First-principles data

crystal	symmetry	system	functional	remark	total magnetic moment per atom [Bohr magnetons per atom]
Co-Pt-Ni compound Co4Pt3Ni3	#156	-	HSE06	doubtful: the cell isn't fully relaxed	1.24
Fe2NiB2	P4/mbm	-	PBEsol+SOC	-	0.62
FeNi2Se4 (iron nickel selenide)	#12	ferromagnetic alignment	HSE06	-	0.05
Fe-Co-Zn compound FeCo2Zn	#225	-	WC	-	1.22
Fe-Co-Zn compound Fe3Co2Zn3	#160	at p = 3 GPa	optPBE-vdW	-	1.01
Ni2RuTaO6	R3	-	HSE06	-	0.10
C20H14MnO10	#2	-	r2SCAN+rVV10	-	0.11
Fe4GaAlN2 (iron gallium aluminum nitride)	#187	-	PBEsol	-	0.07
MoCo3Pt4	I4/mmm	-	PBEsol	doubtful: two programs disagree under PBEsol	0.63
Ni-Cu-Au compound Ni8CuAu3	#187	at p = 3 GPa	GAM	doubtful	0.35
Pt2Se5TeV	#8	-	optPBE-vdW	doubtful: it relaxed to a cell whose proportions differ from the given one's by over 8%	0.10
TiCo7	Fm-3m	-	vdW-DF2	-	0.93
HfFeGa2	Cmcm	-	r²SCAN	-	0.44
oxygen	#136	-	LDA	-	1.00
Mn-Co-Pd-Ni compound MnCoPd2Ni8	#2	under biaxial strain of +2.4% in the (001) plane, other dimensions fixed	r²SCAN	doubtful: the cells may be in different spin or electronic states, so their differences needn't come from the stated change	1.05
MgVO3 (magnesium vanadium oxide)	#63	-2% (010) biaxial strain	LDA+U	-	0.20